With DFT (r2SCAN), we obtain for Mg2CoSn (space group P6_3/mmc, No. 194) (under uniaxial strain of -2% in the [11-20] direction) a density of states within about 0.2 eV of the Fermi level of 0.528 states/eV per atom, an energy relative to the unstrained cell of 2.790 meV/atom and a uniaxial stress, positive in tension of -2.494 GPa.